DFT results

r2SCAN with semicore states gives an O atom (bonded to 4 Zn at 1.95 to 2.07 Å) in amorphous In-Zn oxide (In:Zn = 1:5) (defect-free, quenched sample 6) (remark: such values missed their lab check; a learned potential made the glass) a ¹⁷O QCC (C_Q) of -4.25 MHz.